Simulation summary

formula	case	theory	remark	ZPL for capture of a valence-band hole (initial charge state 0) [eV]	dFC (hole capture, initial charge state 0) [eV]	avg. phonon energy (h⁺ capture at q = 0) [meV]	lower bound on the electron–phonon coupling strength (Huang–Rhys S) for hole capture at defect charge 0	classical barrier for nonradiative hole capture in charge state 0 [eV]	emission peak energy for radiative hole capture in charge state 0 [eV]
fergusonite TbTaO4	Cl_O defect, Wyckoff position 8f (0.16, 0.29, 0.66)	r2SCAN with HSE06 band edges	further charges may be stable	4.25	1.02	65	15.6	2.55	3.23